Computed values

* SiH2I2 adsorbate on the Si termination of NbSi2(10-12) with an existing CH3 adlayer (7.8 CH3 nm⁻²), cell cross-section 1.53 nm^2: RPBE//rev-vdW-DF2 (remark: the same calculation in rev-vdW-DF2 missed its lab check on clean surfaces; the surface itself rearranges; an adsorbed state may be short-lived; it may split as it lands; an adsorbate has partly split; may include a further rebuilding of the surface; it binds differently on the clean surface) adsorption energy difference from the bare surface (positive if weaker) 0.55 eV
* wurtzite beryllium oxide [P63mc], Er_Be defect, μ_Er = 0 eV and μ_Be = 0 eV, referenced to the elements: r2SCAN with HSE06 band edges (remark: an unsure finite-size correction; the guest's 4f shell is frozen; not checked against measurements) formation energy (charge -3, Fermi level at VBM) 32.83 eV, formation energy (charge -4, Fermi level at VBM) 42.79 eV, formation energy (charge -5, Fermi level at VBM) 52.36 eV
* ligand-exchange reaction VOCl3 + SiH3N(CH3)2 → VO(N(CH3)2)Cl2 + SiH3Cl in the gas phase: r2SCAN-D4//ωB97X-D3(BJ) (remark: not checked against measurements) ΔH_r(T = 298 K) -59.8 kJ/mol
* amorphous GeSe, one Ar atom, at one cell's bottleneck, in a ring of 10 Ge and 6 Se atoms, centred 2.32 Å from the nearest atom of the undisturbed glass, closest contact Ar to Se 2.97 Å: rev-vdW-DF2 on r2SCAN+rVV10 geometries (remark: not checked against measurements; a learned potential made the glass; the top is approximate, as no saddle converged) permeation energy barrier ΔE_perm (top of the easiest pathway through the glass, with the free gas as zero) 1.01 eV, E_a for diffusion (highest transition state on the easiest route through the glass vs. the most stable site) 1.22 eV
* a Ga vacancy near the interface of SiO2 on the polar faces of Al0.25Ga0.75N, 1.2 Å into the Al0.25Ga0.75N from interface 2, the N face, (000-1), of Al0.25Ga0.75N against SiO2, at a site bonded to 4 N: TASK (remark: one site in one model; shallow levels aren't counted; the defect moves or rebonds away from this site; includes a wider rearrangement of the stack) thermodynamically stable charge state for E_F at the Al0.25Ga0.75N valence band maximum 3 e, favored charge state under n-type-limit conditions, E_F = E_C of Al0.25Ga0.75N -3 e
* O_i in a-In-Ga-Zn-O (In:Ga:Zn = 4:1:1): HSE06 (relaxed in HSE06) (remark: a learned potential made the glass; not checked against measurements, and a related check on crystals missed) standard deviation over sites of the effective correlation energy U 0.33 eV
* bixbyite In2O3(111) fluorinated to 3.4 bridge-bonded F atoms nm⁻², Cl atom (bonded to 2 In of the surface) of reacted SiMe3Cl (split into C3H9FSi (with F from the slab, with no bond to the surface) and Cl (on In)), coverage 0.56 × 10¹⁴ cm⁻²: PBEsol ΔSCF on r2SCAN+rVV10 geometries (remark: not checked against measurements; other products may be lower) shift in chlorine 2p3/2 binding energy from that of chlorine bonded to silicon in trimethylchlorosilane (TMCS) vapor -1.24 eV
* Ru(C2H5)Cp(CO)2_ads → Ru(CH3CH)Cp(CO)2_ads + H_ads on Ru(0001) precovered with 7.5 nm⁻² NH, cell cross-section 1.59 nm^2: RPBE//rev-vdW-DF2 (remark: the layer has a lower arrangement that the search missed; only an estimate, as no saddle converged; the reactant is unbound in this method, so this means little) forward barrier E_a,fwd, referenced to the adsorbed reactant 1.03 eV
* Rh2Si [Pnma], Co2Si structure with b < a < c, under uniaxial tensile stress in the [001] direction: r2SCAN meta-GGA strain perpendicular to both the pulling direction and [100] at 1% axial extension -0.2 %, strain perpendicular to both the pulling direction and [100] at 2.5% axial extension -0.5 %, strain perpendicular to both the pulling direction and [100] at 5% axial extension -1.2 %, strain perpendicular to both the pulling direction and [100] at 7.5% axial extension -2.1 %, strain perpendicular to both the pulling direction and [100] at 10% axial extension -3.1 %, strain perpendicular to both the pulling direction and [100] at 12.5% axial extension -4.4 %
* α-alumina, Hf_Al-Si_Al, charge state -2: r2SCAN meta-GGA 3-atom average of the O net atomic charge (Bader) at 2.0 Å from the defect center -1.51 e, 3-atom average of the O net atomic charge (Bader) at 2.5 Å from the defect center -1.69 e, 3-atom average of the Al net atomic charge (Bader) at 3.2 Å from the defect center 2.50 e, 3-atom average of the O net atomic charge (Bader) at 3.3 Å from the defect center -1.61 e, Bader charge on a single Al atom at 3.7 Å from the defect centre 2.38 e, Bader charge on a single O atom at 4.2 Å from the defect centre -1.69 e
* a regular O atom near the interface of amorphous Al2O3 on amorphous In3GaZn2O8, 2.0 Å into the amorphous Al2O3 from interface 1, total charge +1, reaction: O-H → H on another O, sought towards the channel's middle: HSE06 + transition-state theory with a kT/h prefactor (remark: one path at one site in one model; not checked against measurements) log10(k_forward [s⁻¹]), ZPE included, at 125 °C -0.3, log10(k_forward [s⁻¹]), ZPE included, at 400 °C 5.3, log10(k_rev/s⁻¹) with zero-point energy correction at 125 °C -4.3, log10(k_rev/s⁻¹) with zero-point energy correction at 400 °C 3.0
* hydroxylated (0001) slab of hexagonal La2O3 (OH coverage: 10.0 nm⁻²), surface O atom (bonded to O and 3 La; 2.7 Å below the adsorbate-free surface's top heavy atom) beside reacted F2 (split into 2 × F (on La)), coverage 0.83 × 10¹⁴ cm⁻²: r2SCAN ΔSCF on r2SCAN+rVV10 geometries (remark: its lab check passed, but had no case like this; one of several forms of this termination; the surface is metastable, as it has a lower form; the substrate's O line converged slowly; other products may be lower; a little less sure, as it converged slowly) O 1s binding energy shift relative to the substrate peak 2.92 eV, O 1s final-state shift vs. the substrate line 0.45 eV
* MgZnO2 [Pmc21], interstitial Na, an ordered alloy, with the pure elements as reservoirs: rev-vdW-DF2 with HSE06 band edges (remark: a lower state may be missing; not checked against measurements) defect formation energy at mid-gap 0.37 eV, thermodynamically stable charge state at E_F = E_VBM + E_g/2 1 e
* antimony interstitial in amorphous SiBCN with 8% hydrogen, charge +3, Fermi level at the gap centre, ⟨lowest-energy site⟩ averaged over the simulation cells: r2SCAN+rVV10 on r2SCAN geometries (remark: not checked against measurements; the glass is a bond-switching model; the guest binds to a flaw of the glass in some cells; the glass settled further in some cells) solution energy relative to bulk Sb 3.17 eV, dissolution energy with respect to a free Sb atom 0.38 eV
* hafnon (hafnium silicate), Si_Hf-Si_Hf, charge +1, spin 1/2, about C1 symmetry, nucleus: Hf with 8 O at 2.07 to 2.30 Å, 4.23 Å from the atom with the most spin: r2SCAN on HSE06 geometries (remark: the isotropic part lacks core polarization) Hf-177 isotropic HFCC -1.30 MHz, ¹⁷⁷Hf dipolar HFC A_dip (A∥ = A_iso + 2A_dip) 0.14 MHz
* gas-phase adduct of NiCl2 with GeH4 preceding oxidative addition to form NiH(GeH3)Cl2, triplet electronic state: ωB97X-D3(BJ) S − S(separated reactants) at 298 K and 1 bar -101.8 J/(mol K), overall charge on the first reactant's atoms by Hirshfeld (stockholder) partitioning -0.20 e, N_α − N_β on the first reactant fragment 1.92